DFT results

r²SCAN+D3(BJ) run on Al4S4BrClI2 [P1] (remark: without LO-TO splitting) finished: top zone-centre optical mode = 551 cm^-1
PET-OMat-S (machine-learned potential) run on Cd2Hg3S3Se2 [Imm2], (001) plane strained biaxially by -2.4% (remark: without LO-TO splitting) finished: top zone-centre optical mode = 258 cm^-1
DFT (PBEsol) run on MnOsAl [P4/nmm] (remark: without LO-TO splitting) finished: top zone-centre optical mode = 384 cm^-1
PET-OMat-S+D3(BJ) (machine-learned potential) run on ScSbO4 [Cmmm] (remark: without LO-TO splitting) finished: top zone-centre optical mode = 749 cm^-1